PET-OMat-S (machine-learned potential) predicts that a neutral Mg antisite on the Se site (next to 1 Mg and 3 Zn) in Mg₃Zn₃S₄Se₂ (space group Cm) (36-atom cell, from the pure elements) has a defect formation energy of 4.17 eV.
DFT-HSE06 predicts that Pt substituting for Ni in WNi3 (space group Pm-3n) (8.33% Pt) has a density of states within about 0.4 eV of the Fermi level of 0.315 states/eV per atom.
r2SCAN+rVV10 gives Y₃Sc₇ (space group C2/m) a volume of 27.1 Å³/atom.
SOGGA gives the Ti₅O₂(001) surface (space group C2/c) (13.4 Å film) a work function of 3.04 eV.
DFT-r2SCAN predicts that a neutral Cu vacancy in Ba₂NiCu (space group R3m) (28-atom cell, from the pure elements) has a defect formation energy of 0.31 eV.
PET-OMat-S (machine-learned potential) predicts that Zn₃CdHg₂S₆ (space group P1) has a volume of 23.2 Å³/atom.
optB88-vdW predicts that the V₄N₂PAs(112̄0) surface (space group P6̄m2) (4.5 Å film) (remark: doubtful: it includes the strain energy of another functional's geometry) has a surface energy of 1.79 J/m2.
PBEsol+SOC predicts that an Au dopant on an In site in delafossite CuInO₂ (1 in 7) has a computed widest gap near the Fermi level of 0.215 eV and a computed gap between filled and empty levels of 0.215 eV.
rVV10 predicts that a freestanding sheet of Ti₂STe₃ (space group Pm) (1 layer) has a computed band gap of 0.00 eV.
r2SCAN+D3(BJ) predicts that Sc₂S₂BrI (space group Pmm2) (remark: doubtful) has a mean electron mass of 1.84 m_e.
rVV10 predicts that Bi₆O₃GeS₅ (space group Cm) (close pair) (remark: doubtful: a label or description may not fit the structure that was computed) has an interaction energy of the pair (negative for attraction) of -1.393 eV.
DFT-PBEsol gives the Co₄ZnGa₃(101̄0) surface (space group R3̄m) (5.8 Å film) a net moment of 0.23 μB/atom.
PBEsol+DMFT gives WCo (space group P6₃/mmc) a largest lasting moment of a d shell in the paramagnet of 0.192 μB, a largest instantaneous moment of a d shell of 1.474 μB and a mass enhancement of the quasiparticles of 1.294.
rVV10 predicts that an I dopant on a Te site (site 2 of 4) in NbMo₃Se₄Te₄ (space group P3m1) (6.25% I) has a density of states within about 0.4 eV of the Fermi level of 0.287 states/eV per atom.
DFT-PBEsol predicts that neutral Kr at an interstitial site in Zr₂S (space group P6₃/mmc) (24-atom cell, S-rich) has a defect formation energy of 6.82 eV.
DFT-PBEsol predicts that a Cu dopant on a Co site in ScCoIn₅ (space group P4/mmm) (1 in 4) has a density of states within about 0.4 eV of the Fermi level of 0.442 states/eV per atom.